Computed values

When β-InSe is calculated with PBE+D3(BJ), the mean atomic volume is 29.2 A^3/atom.
We ran DFT (LDA) on GaAl₃N₄ (space group P3m1, #156) (under uniaxial strain of +0.8% in the [0001] direction) and found that its a is 3.105 Å, its unit-cell edge length c is 10.09 Å, its mass per unit volume is 4.074 g/cm³, its average nearest-neighbor distance ⟨dNN⟩ is 1.892 Å, its shortest bond length from Al to its first coordination sphere is 1.887 Å and its largest Al–ligand distance in the first coordination shell is 1.896 Å.